Simulation summary

1. zinc-blende AlAs (F4̄3m), +0.5% biaxial strain in the (001) plane: GW (G0W0 from PBE) theoretical smallest direct gap 2.395 eV [observed: unstrained AlAs (F-43m): smallest direct gap = 3.13 eV (Gamma-Gamma)]